La₂Cu₅Zn₁₂ (space group R3̄m) was studied in r²SCAN, where its ωp equals 4.12 eV, its rms electron group velocity at EF equals 5.05 ×10⁵ m/s, its ρ·λ equals 16.0 ×10⁻¹⁶ Ω m², its minimum plasma frequency equals 3.82 eV, its plasma frequency along the direction where it is highest equals 4.65 eV and its ρλ along the most favorable axis equals 13.0 ×10⁻¹⁶ Ω m². Within r²SCAN, Sr₄ZnSi₃ (space group Pmm2) is found to have a zz component of the Zn electric-field-gradient tensor in its principal axis system of 8.49 ×10²¹ V/m², a (Vxx − Vyy)/Vzz at the Zn site of 0.42, an absolute value of the nuclear quadrupole coupling constant of zinc of 25.1 MHz and a highest ν_NQR(Zn) of 7.28 MHz. CsLiSeO₄ (space group P31c) was studied in r²SCAN, where its Bader volume averaged over Cs sites equals 35.3 Å³, its Bader volume averaged over Li sites equals 3.2 Å³, its Bader volume averaged over Se sites equals 8.3 Å³ and its Bader volume averaged over O sites equals 18.4 Å³. Within HSE06, C₂H₉FeNO₇P₂ (space group P1̄) is found to have a size of the largest magnetic moment inside any iron atomic sphere of 3.45 μ_B.